Calculations on a ferroelectric o-phase (Pca21) Hf0.5Zr0.5O2 (001) layer between two grounded Mo (110) contacts (8 cation planes thick, ordered alloy, bcc Mo strained to fit the film, abrupt single-domain model, polarization counted from cubic fluorite, with 1/6 O removed for each outermost cation at its top interface, polarized away from the top interface, planes counted from the interface that the polarization points away from) with r2SCAN+rVV10 (remark: not checked against measurements) yield a N(EF) in cation plane 7 of 0.0078 per eV per cation and a N(EF) in cation plane 8 of 0.16 per eV per cation.

With RPBE//rev-vdW-DF2, we obtain for the reaction Ir(Cp)* + H* → Ir* + CpH* on Ir(111) (remark: this method puts whole depositions too far uphill) a reaction energy for separately adsorbed reactants and products of 1.53 eV.

Calculations on Li in an interstitial position (Li_i) in cubic diamond (C) (q = -1, n_def = 1 × 10²⁰ cm⁻³, no scattering by free carriers) with PBEsol (partly with r2SCAN force constants) + T-matrix and Boltzmann transport (remark: the same calculation in r2SCAN missed its lab check on dopants that give free carriers; from a small supercell, whose images affect the defect strongly) yield a lattice thermal conductivity κL at 200 K of 1880 W/(m·K), a lattice thermal conductivity κL at 400 K of 619 W/(m·K) and a lattice thermal conductivity κL at 600 K of 464 W/(m·K).

Calculations on the reaction Mo(CO)6 → Mo(CO)5* + CO at a full inhibitor layer of pivalic acid (bound by tBuCOOH + OH* → C5H9O2* + H2O; 3.6 per nm²) on a-Al2O3 (7.2 OH/nm²) (in-plane cell area 1.11 nm²) with ωB97M-V//r2SCAN+rVV10 (remark: not checked against measurements; from a constrained structure, not a true saddle; one patch of a glass that a learned potential made; the slab has a lower form) yield a ΔETS (vs. separated reactants) of 5.36 eV and an activation barrier from the adsorbed state of 5.77 eV.

Calculations on an H atom (neighbours Zn at 1.66 Å (which has 4 O), Ga at 1.92 Å (4 O); nearest O at 2.10 and 2.51 Å) with the most spin in its sphere at interstitial H (charge 0; as H on metal; nearest metals Zn at 1.7 Å, Ga at 1.9 Å, In at 2.9 Å, Ga at 3.1 Å and In at 3.1 Å) in amorphous 2:2:1 indium-gallium-zinc oxide with r2SCAN (remark: a learned potential made the glass; the structure isn't a minimum in HSE06; this form is never the stable one in HSE06) yield a s-projected atomic spin population (PAW sphere) of 0.164 electrons.

With PBEsol, we obtain for 4-atom Rh cluster on a free-standing MoS2 monolayer with 1/16 of the top-layer S atoms removed (unreacted with the surface) (remark: the same calculation in r2SCAN+rVV10 missed its lab check; rests on an intact structure that is metastable against reacting with the surface) an energy of the heaped or upright form less the flat-lying form of 0.36 eV.

Calculations on cyclo[C(CH2CH3)(O)CHCCHCH]* + * → cyclo[C(CH2CH3)(O)CCCHCH]* + H* over Rh(211) with harmonic transition-state theory on RPBE//rev-vdW-DF2 yield a base-10 logarithm of the forward reaction rate constant in s⁻¹ at 200 °C of 10.2, a base-10 logarithm of the forward reaction rate constant in s⁻¹ at 300 °C of 10.8, a base-10 logarithm of the forward reaction rate constant in s⁻¹ at 400 °C of 11.3 and a base-10 logarithm of the per-site reverse rate constant in s⁻¹ at 300 °C and unit coverages of 7.6.

With PW6B95-D3(BJ)//ωB97X-D3(BJ), we obtain for the gas-phase reaction Al(CH3CH(CH3)O)(CH3)2 + Si(O)(OSiH3)3 → Al(CH3CH(CH2)O)(CH3)2 + Si(OH)(OSiH3)3 (second reactant: a molecular model of a non-bridging oxygen, which is an Si-O radical; surface modeled: silica) (remark: not checked against measurements; the saddle lies below the separated products) a ΔH‡(298 K) relative to separated reactants on the doublet surface of -137.0 kJ/mol.

Calculations on Mo-substituted ZnO (P63mc, Zn-site dopant fraction 6.25%, dopant concentration 2.6×10²¹ cm⁻³) (periodically doped with neutral impurities, r2SCAN cell parameters from before doping, excluding SOC) with r2SCAN (remark: not checked against measurements) yield a mean energy of the second-lowest minority-spin Mo d level in the conduction band (above the valence band edge) of 4.32 eV, a bottom of the second-lowest minority-spin Mo d level in the conduction band (above the valence band edge) of 3.92 eV, a top of the second-lowest minority-spin Mo d level in the conduction band (above the valence band edge) of 5.31 eV, a filling of the second-lowest minority-spin Mo d level in the conduction band of 0.0 % and a share on Mo of the second-lowest minority-spin Mo d level in the conduction band of 66 %.

With rev-vdW-DF2//r2SCAN+rVV10, we obtain for the reaction O-H* + Ru(chd)(CO)3 → O-Ru(CO)3(chd·H)* (Ru(chd)(CO)3 = tricarbonyl(1,3-cyclohexadiene)ruthenium) on a-SiO2 (4.1 OH/nm²) (in-plane cell area 1.45 nm²) (remark: not checked against measurements; one patch of a glass that a learned potential made; the slab has a lower form) a ΔE, separated reactants → adsorbed products of -0.52 eV.

Calculations on a Sn dopant on a La site (Sn_La) in rhombohedral perovskite AlLaO3 with r2SCAN yield a tin Bader net charge at a total defect charge of +1 of 2.42 e and a tin Bader net charge at a total defect charge of -1 of 1.44 e.

With r2SCAN on r2SCAN+rVV10 geometries, we obtain for a surface Mo atom (bonded to H and 10 Mo, and to 2 C of the adsorbate; 0.1 Å above the adsorbate-free surface's top heavy atom) beside reacted GaEt3 (split into C4H10Ga (on Mo) and C2H5 (on Mo)) on pristine molybdenum (110) substrate (adsorbed at an areal density of 0.89/nm²) (remark: other products may be lower) a ground-state QTAIM charge of Mo of 0.26 e and a Bader charge of Mo with the core hole (hole charge included) of -0.19 e.

Calculations on P42/nmc tetragonal Hf0.5Zr0.5O2 containing 12.5% titanium on the metal sites (fully relaxed, single Hf14Zr14Ti4O64 SQS) with HSE06 (remark: not checked against measurements; the tetragonal cell is distorted, and is tetragonal only on average) yield a computed band gap Eg (counting any defect levels) of 4.94 eV.

With ωB97M-V/SMD//B3LYP-D4 with 12 explicit outer waters, we obtain for [GeF(OH)3(H2O)](aq) + HF ⇌ [GeF2(OH)2(H2O)2](aq) (remark: not checked against measurements, and ωB97M-V/SMD's mean absolute error on binding constants is 1.8 log units) a base-10 logarithm of the equilibrium constant at 25 °C of 1.2 and a ΔrG⦵(25 °C) of -7.1 kJ/mol.

Calculations on the reaction Hf(NH2)3* + F* + NH3(g) → Hf(NH2)4* + HF(g) at a top Hf atom (originally bonded to already come out onto the surface, 6.3 Å from its site, and has 6 F) on fluorinated (-111) surface of monoclinic HfO2 with 18.3 F atoms per nm² (on a reconstructed surface, cell area 1.31 nm²) with ωB97M-V//r2SCAN+rVV10 (remark: not checked against measurements; the surface has many rebuilt forms, and lower ones may exist; the surface is metastable, as it has a lower form) yield a reaction energy of ligand uptake of 1.00 eV.

With PBE0-D3(BJ)//ωB97X-D3(BJ), we obtain for gas-phase ligand exchange between RhCl(CO)2 and SiH2Cl2 to form RhH(CO)2 and SiHCl3 (remark: not checked against measurements) a 298 K enthalpy of the transition structure for elementary step 2 of 2 on the singlet PES relative to infinitely separated reactants of -55.3 kJ/mol.

With ωB97M-V//ωB97X-D3(BJ), we obtain for the gas-phase dissociation AlCl(OiPr)⁺ (rearranged) → AlCl + OiPr⁺ (rearranged) (remark: not checked against measurements; unsure, as CCSD(T) disagrees) a fragmentation energy at 0 K of 1.29 eV.

Calculations on the etch step NF3(g) → 3 F (each on 1 Si) + N (on 1 N), with the surface's Si-N parted (NF3 breaking its N-F bond) on bare β-Si3N4(0001) slab (A_cell = 1.50 nm²) with rev-vdW-DF2//r2SCAN+rVV10 (remark: not checked against measurements; the surface is metastable, as it has a lower form) yield a binding energy of the reactant to the surface (negative if bound) of -0.48 eV and a reaction energy from separated reactants to product of -12.51 eV.

With ωB97M-V//ωB97X-D3(BJ), we obtain for the gas-phase dissociative electron attachment e⁻ + SnMe3(OPh) → SnMe3 + OPh⁻ (remark: not checked against measurements) a thermochemical threshold at 0 K of 0.75 eV.

With rev-vdW-DF2, we obtain for Co(cyclo[CCHCHCHCH]) adsorbed on Co/Si-terminated CoSi2(110) a net QTAIM charge on the adsorbate of -1.31 e, an adsorption-induced work function change at a coverage of one adsorbate per 1.21 nm² of -0.40 eV and a maximum harmonic vibrational wavenumber of the adsorbate of 3129 cm^-1.

With CCSD(T)//PBE0-D3(BJ), we obtain for the gas-phase reaction ZnCl2(C2H4) → ZnCl2 + C2H4 (remark: not checked against measurements; a ligand is only loosely held) a DH_298 (bond dissociation enthalpy) of 35.3 kJ/mol.

Calculations on the N_O defect in a-In-Ga-Zn-O with a cation ratio of In:Ga:Zn = 3:1:2 (threefold O site in the pristine host, with Ga at 1.80 Å and In at 2.07 and 2.24 Å) with HSE06 (remark: a learned potential made the glass; not checked against measurements, and a related check on crystals missed; one site in one model) yield an incorporation energy of ½N2 into the O vacancy (initial charge 0, final charge -1, Fermi energy at the CBM, negative if exothermic) of 0.96 eV and an incorporation energy of ½N2 into the O vacancy (initial charge +2, final charge -1, Fermi energy at the CBM, negative if exothermic) of 1.30 eV.

With ωB97M-V/SMD//B3LYP-D4, we obtain for the wet-etch reaction in which aqueous HF2⁻ cleaves the P-O bond of PO(OH)2-OPO(OH)2 (a molecular model of phosphosilicate glass) (1 M etchant, 3 more waters treated explicitly, associative channel, distinct from the lowest-lying path found) (remark: this method missed its lab check) a free energy of activation ΔG_act (25 °C, max. rise from reactants or any prior minimum) of 89.5 kJ/mol.

Calculations on cleavage of the TaCl2–O bond in gas-phase TaOCl2 with r2SCAN-D4//ωB97X-D3(BJ) (remark: not checked against measurements; a ground state's spin is unsure) yield a BDE(0 K) of 8.24 eV.

With PBE0-D3(BJ)//ωB97X-D3(BJ), we obtain for the electron-impact fragmentation of SnCl(NH2)3 gas into the cation Sn(NH2)3⁺ and the atomic anion Cl⁻ (remark: not checked against measurements; a structure keeps a stray imaginary mode) a thermochemical threshold at 0 K of 6.95 eV.

With r2SCAN, we obtain for an O atom (neighbours Ga at 1.82 Å (which has 3 O), Zn at 1.96 Å (5 O), Zn at 2.04 Å (4 O); 3.03 Å from the defect) at an O vacancy (charge +1; the missing O was bonded to 1 Ga and 2 Zn; nearest metals Zn at 1.4 Å, Ga at 1.8 Å, Zn at 3.0 Å, Zn at 3.3 Å and Ga at 3.4 Å) in amorphous gallium zinc oxide with an atomic Ga:Zn ratio of 1:2 (remark: not checked against measurements; a learned potential made the glass; this form is never the stable one in HSE06) a ¹⁷O isotropic hyperfine coupling constant of -35.5 MHz, a principal ¹⁷O hyperfine coupling constant of smallest magnitude of -23.9 MHz, an intermediate-magnitude principal value of the ¹⁷O hyperfine tensor of -24.5 MHz and a ¹⁷O hyperfine principal value (largest in magnitude) of -58.1 MHz.

Calculations on Ga–N bond cleavage in GaCl2(H2O)-NH2 (a cluster model of GaN) by OH⁻ in aqueous solution (1 M etchant, +3 explicit H2O, hydrolytic cleavage) with ωB97M-V/SMD//B3LYP-D4 (remark: this method missed its lab check; the metal has fewer neighbors than in many solids, so may react far more easily than its film; the metal may hold too few waters; ωB97M-V's barriers on metals are below measured ones) yield a ΔE‡_elec(gas) contribution to ΔG‡ (25 °C) of 23.4 kJ/mol, a contribution of implicit solvation to the free energy of activation at 25 °C of 6.6 kJ/mol, a contribution of the zero-point energy change to the free energy of activation at 25 °C of -5.1 kJ/mol, a thermal enthalpy correction to ΔG‡ (excluding ZPE) at 25 °C of -0.6 kJ/mol and a ΔG‡ − ΔH‡ at 25 °C (entropic term, −TΔS‡) of 1.6 kJ/mol.

Calculations on the gas-phase dissociative ionization e⁻ + BMe3(OH2) → BMe3⁺ + H2O + 2 e⁻ with ωB97M-V//ωB97X-D3(BJ) (remark: not checked against measurements) yield a thermochemical threshold at 0 K of 9.84 eV.

Calculations on a surface-bound N(CH3)2 layer on (010)-oriented ScSi with scandium–silicon termination (unit cell with c < a < b) (slab cell with a surface area of 1.16 nm²) with rev-vdW-DF2 (remark: not checked against measurements; the surface itself rearranges; a forced packing, past saturation; the program warned about an electronic state) yield a mean formation energy per adsorbate at 6.9 per nm², referenced to CH4(g), NH3(g) and H2(g) of 1.62 eV.

Calculations on the dissociation of adsorbed Al(CH₃CH(CH₂)CH₃)2(Cp) into adsorbed Al(CH₃CH(CH₂)CH₃)2 and adsorbed Cp on Al/Sc-terminated Al₃Sc(111) with harmonic transition-state theory on RPBE//rev-vdW-DF2 yield a base-10 logarithm of the per-site reverse rate constant in s⁻¹ at 300 °C and unit coverages of 1.1 and a log10 of the reactive sticking coefficient at 300 °C of -10.5.

Calculations on the Al-terminated θ-CuAl2(110) / 4 atomic planes of hcp Ti(0001) / Al-terminated θ-CuAl2(110) junction (lowest layer listed first, matched at 1:3:1 surface cells, strain within 3.7%, close-packed rows parallel) with RPBE (remark: the same calculation in r2SCAN missed its lab check; an idealized interface) yield an interfacial work of adhesion between Ti and the overlying CuAl2 of 2.93 J m⁻².

Calculations on the reaction Si-CH3 + H2O → Si-OH + CH4 of one molecule with one Si-CH3 bond in amorphous Si40C44H60 (SiC:H, [H] = 42 at.%) (single 1.85 Å bond chosen for low ETS, 4 C around the attacked Si, 3 H and 1 Si around the leaving C, whose other bonds make 105°, 111° and 116° with this one) with rev-vdW-DF2 on r2SCAN+rVV10 geometries (remark: barely checked against measurements; the glass is a bond-switching model; probably about 0.2 eV too low, to judge by coupled cluster on molecules) yield a relative TS energy ΔETS (w.r.t. the gas-phase reactant and guest-free glass) of 1.61 eV and a barrier height from the molecule's lowest-energy configuration adjacent to the bond of 2.05 eV.